orthorhombic BaH2, La atom occupying a Ba lattice site, on 1 of 8 sublattice sites | HSE06 (remark: doubtful) | total spin moment ms of the cell: 1 μB
griceite (LiF), neutral missing F atom, 54 atoms per supercell | r²SCAN | total spin moment ms of the cell: 1 μB | highest spin moment of any atom: 0.017 μB
WMoSe3Te in P3m1, neutral Se antisite on the W site (next to 6 Se), 36 atoms per supercell | LDA | total spin moment ms of the cell: 0.004 μB | highest spin moment of any atom: 0.001 μB
calcite-type InBO3, N atom occupying an O lattice site, 4.17% N substitution | LDA | total spin moment ms of the cell: 1 μB | highest spin moment of any atom: 0.689 μB
Ba2HgZnO4 in P4/mmm, neutral missing O atom (6-fold site), 32-atom supercell, +2% in-plane biaxial strain, (001)-oriented in the ordered crystal's frame | PBE (remark: doubtful) | total spin moment ms of the cell: 0.444 μB | highest spin moment of any atom: 0.017 μB
ordered Ge0.0625Si0.9375 in Amm2, In atom occupying a Si lattice site (site 4 of 8), on 1 of 30 sublattice sites | r²SCAN (remark: doubtful) | total spin moment ms of the cell: 0.169 μB | highest spin moment of any atom: 0.026 μB
Ag2LiCl2Br in P3m1, neutral missing Li atom, 24 atoms per supercell | PBE+D3(BJ) (remark: doubtful) | total spin moment ms of the cell: 0.359 μB | highest spin moment of any atom: 0.068 μB
rhombohedral graphite (C) in R-3m, neutral C vacancy, 32-atom cell | r²SCAN | total spin moment ms of the cell: 2 μB | highest spin moment of any atom: 0.218 μB
Mg2ZnO3 in P-3m1, Na atom occupying a Mg lattice site, on 1 of 8 sublattice sites | PBEsol (remark: doubtful: the moment doesn't fit the electron count, so bands are partly filled on this k-mesh) | total spin moment ms of the cell: 0.807 μB | highest spin moment of any atom: 0.093 μB
HfZrO4 in P-4m2, La substituting for Hf, 1 in 4 | LDA | total spin moment ms of the cell: 0.996 μB | highest spin moment of any atom: 0.060 μB
ScAlO3 in R3c, neutral Al vacancy, 40-atom cell | r²SCAN | total spin moment ms of the cell: 3 μB | highest spin moment of any atom: 0.511 μB
ZnSiO3 in Imm2, N substituting for O (site 4 of 4), 16.7% N | r2SCAN+D4 | total spin moment ms of the cell: 1 μB | highest spin moment of any atom: 0.538 μB
InGaSSe in P-6m2, Cd atom occupying a Ga lattice site, on 1 of 8 sublattice sites | LDA (remark: doubtful) | total spin moment ms of the cell: 0.394 μB | highest spin moment of any atom: 0.027 μB
stishovite (SiO2) in P42/mnm, P substituting for O, 1 in 16 | TPSS | total spin moment ms of the cell: 1 μB | highest spin moment of any atom: 0.350 μB
Ruddlesden-Popper Ba2PbO4, F atom occupying an O lattice site (2-fold site), 25% F substitution | LDA (remark: doubtful) | total spin moment ms of the cell: 0.000 μB | highest spin moment of any atom: 0.000 μB
Na2WO4 in Fd-3m, Nb atom occupying a W lattice site, on 1 of 4 sublattice sites | vdW-DF | total spin moment ms of the cell: 1 μB | highest spin moment of any atom: 0.232 μB